DFT results

formula, space group, case, theory, remark, result
cubic Al3Lu, "Pm-3m, #221", point defect V_{Lu}, RPBE, the same calculation in r2SCAN missed its lab check on diffusion in compounds, "effective energy of formation of the defect at 300 °C, stoichiometric crystal 1.10 eV"
aluminum nitride, -, "point defect Sb_{Al}, q = -2", HSE06 hybrid DFT, "from a small supercell, whose images affect the defect strongly", on-site IFC of Sb (softest axis) 15.1 eV/Å²; intermediate principal value of the onsite force-constant tensor Φ_ii of the antimony atom 15.8 eV/Å²; on-site IFC of Sb (stiffest axis) 16.3 eV/Å²
hexagonal Li2Pt, "P6/mmm, #191", DFT-r2SCAN optimised crystal structure, LAK + Boltzmann transport with a constant mean free path, the same calculation in r2SCAN missed its lab check; the lattice has imaginary phonons at 295 K in one or more functionals; a component's sign depends on the scattering that is assumed; so anisotropic that a polycrystal's value can lie far from the mean, "ordinary Hall coefficient R_0 at 295 K in a weak field parallel to a (negative for electron-like carriers) -2.14 ×10⁻¹⁰ m³/C; ordinary part of the weak-field Hall coefficient at 295 K for H//c (R_H < 0 if electron-like) -4.20 ×10⁻¹⁰ m³/C; ordinary Hall effect (OHE) coefficient averaged over orientations at 295 K (weak field, negative for electrons) -2.82 ×10⁻¹⁰ m³/C"
the 180° domain wall on (10-10) in wurtzite CdSe, -, "the zigzag inversion boundary IDB*, at -3% biaxial strain across the polar axis", LDA on r²SCAN+rVV10 geometries, not checked against measurements; the cell's two walls may interact, wall energy 138.3 mJ/m²; Peierls energy barrier for one-step translation of the whole domain wall 261.4 mJ/m²
gas-phase dissociative electron attachment e⁻ + MoMeF → MoMe⁻ + F, -, -, ωB97M-V//ωB97X-D3(BJ), not checked against measurements, thermochemical reaction threshold ΔE(0 K) 4.64 eV
pair of neutral Kr and Os atoms in vacuum, -, "ΔE = E_pair − ΣE_atom, lowest electronic state identified", scalar-relativistic PBE0, not checked against measurements, pair potential V(r) at r = 0.35 Å 9306.1 eV; pair potential V(r) at r = 0.4 Å 6390.7 eV; pair potential V(r) at r = 0.45 Å 4509.0 eV; pair potential V(r) at r = 0.5 Å 3212.7 eV; pair potential V(r) at r = 0.6 Å 1686.1 eV; pair potential V(r) at r = 0.7 Å 957.1 eV
amorphous ternary oxide containing indium and gallium in a mole ratio of 3 to 1, -, "O atom (bonded to 4 In; 3.56 Å from the defect) at interstitial H (charge -1; as a hydroxyl; nearest metals In at 2.7 Å, In at 2.7 Å, In at 2.7 Å, In at 2.8 Å and In at 2.9 Å)", r2SCAN meta-GGA, "not checked against measurements; a learned potential made the glass; it may ionize in a larger cell; metals trap two of the electrons, and in HSE06 such forms are almost never as stable as charge +1; without the cell's charged background, about 0.2 eV higher per unit of positive charge; with the core hole its sign may differ", "initial-state oxygen 1s core-electron binding energy minus its mean value in the film without defects -0.09 eV; O 1s binding energy shift in the initial-state approximation, relative to the same atom without the defect 0.13 eV"
uncovered (110) face of molybdenum, -, "Cl atom (bonded to 3 Mo of the surface; one of 2 alike) of reacted AlCl3 (split into AlCl (on Mo) and 2 × Cl (on Mo)), areal coverage of 0.89 per square nanometer", RPBE ΔSCF on r²SCAN+rVV10 geometries, not checked against measurements; other products may be lower, "BE(Cl 2p3/2) + Φ(adsorbate-free surface) − BE(Cl 2p3/2, Cl bonded to Al in AlCl3 gas) -2.44 eV"
cubic niobium metal, "Im-3m, #229", "freestanding 1.06-nm-diameter nanowire oriented along the [100] direction, 16 atoms per unit cell", r2SCAN meta-GGA, "magnetic here, unlike the bulk, perhaps spuriously", average bond length change upon relaxation from the ideal cut -2.5 %; maximum transverse internuclear separation d_max in the wire 9.3 angstrom
wurtzite beryllia, "P6_3mc, #186", point defect Li_{Be}, DD-RSH-CAM, a lower state may be missing; this method missed its lab check on levels, "PL FWHM (300 K, electron capture, initial charge 0) 1.04 eV"
the reaction Rh(acac)(cod)* → Rh(CH3C(O)CHC(CH2)O)(cod)* + H* on Rh(111) precovered with 10.2 Si per nm², -, "1.57 nm² cell, acac: acetylacetonate, cod: 1,5-cyclooctadiene", rev-vdW-DF2, "this method missed its lab check on clean surfaces' barriers; the barrier may be far too high, as the path may not begin at the reactant's lowest pose; only an estimate, as no saddle converged; it binds differently on the clean surface", "transition-state destabilisation relative to the clean surface, both energies referenced to the gas (positive = less stable) -0.07 eV"
α-cristobalite SiO2 (101) with silanol number α_OH = 4.9 nm⁻² (single silanols), -, "surface O atom (bonded to H and Si, and to Ir of the adsorbate; level with the adsorbate-free surface's top heavy atom) beside the adsorbed product of the step O-H* + Ir(EtCp)(cod) → O-Ir(cod)* + EtCpH (cod = 1,5-cyclooctadiene), areal coverage of 0.61 per square nanometer", r²SCAN ΔSCF on r²SCAN+rVV10 geometries, "its lab check passed, but had no case like this; the product may have lower forms", O 1s core-electron binding energy (CEBE) from the adsorbate-free substrate's vacuum level on a scale anchored to one measured line 539.43 eV; oxygen 1s core-electron binding energy shift (ΔCEBE) from the same level in the substrate 1.46 eV; initial-state contribution to the O 1s core-level shift relative to the substrate peak 1.43 eV; O 1s final-state shift vs. the substrate line 0.03 eV
"aqueous cleavage of the Si-C bond of Si(OH)3-CH2NH2 (a cluster model of a low-k film, as made or after a plasma) by HF2⁻", -, "3 extra explicit H2O, [etchant] = 1 M, associative pathway", LC-ωPBE-D3(BJ)/SMD//B3LYP-D4, "this method missed its lab check; the change with temperature is unreliable; B3LYP-D4 and ωB97M-V disagree, so the saddle may be misplaced", "log₁₀(k_TST/s⁻¹) per bond (80 °C, [etchant] = 1 M) -4.9"
WOCl4/RuAl(110) adsorption system with a bare substrate, -, "non-dissociative adsorption, θ = 1.00 nm⁻²", r²SCAN+rVV10, "at best metastable, as a reacted form is lower in r2SCAN+rVV10", minimum W-Ru distance between adsorbate W and surface Ru 2.67 angstrom; minimum Cl-Ru distance between adsorbate Cl and surface Ru 2.41 angstrom; minimum Cl-Al distance between adsorbate Cl and surface Al 2.50 angstrom; minimum O-Ru distance between adsorbate O and surface Ru 2.28 angstrom; minimum O-Al distance between adsorbate O and surface Al 2.00 angstrom; largest change in W–Cl bond distance upon adsorption 0.392 angstrom
surface reaction CH3CH2OH_ads → CH3CH2O_ads + H_ads on single-crystal Cu(111), -, -, rev-vdW-DF2, this method missed its lab check, barrier height from the adsorbed reactant to the transition state 1.12 eV; E_TS − E(gas-phase reactant) 0.63 eV
germanium, -, "point defect Ag_{i}, in the lowest-energy configuration along its migration path", GGA-PBEsol, the same calculation in r2SCAN missed its lab check, "one third of the trace of the isotropic elastic dipole tensor, Tr(P)/3, in the +1 charge state with the Fermi energy at the valence-band edge (positive if the defect expands the lattice) 7.8 eV"